Compound  Space group  Functional  Remark  Result
Ni3Zn4  P63/m  r2SCAN meta-GGA  -  Ni 3d PDOS per atom integrated over occupied states 9.1; E_F-referenced center of mass of the occupied Ni 3d partial DOS -1.62 eV; Zn 3d PDOS per atom integrated over occupied states 10; E_F-referenced center of mass of the occupied Zn 3d partial DOS -7.54 eV
Y4Mg  R-3m, rhombohedral  r2SCAN meta-GGA  -  Y 4d PDOS per atom integrated over occupied states 2.1; E_F-referenced center of mass of the occupied Y 4d partial DOS -1.02 eV
Fe5Co  C2/m, monoclinic  r2SCAN meta-GGA  metallic, and in good metals electrons carry most of the heat  Pugh ratio (K/G) 2.10; compressional wave velocity 6.11 km/s; S-wave velocity V_S 3.30 km/s; mean sound speed 3.68 km/s; Θ_D 485 K; glass limit of κ_lat 1.4 W/(m K)
KAuBr2Cl2  C2/c, monoclinic  r2SCAN+SOC  -  spin-orbit-induced spin splitting in the valence band 0.00 meV; spin-splitting parameter α of the valence band 0.00 eV Å; spin-orbit-induced spin splitting in the conduction band 0.00 meV; linear spin-splitting coefficient of the conduction band 0.00 eV Å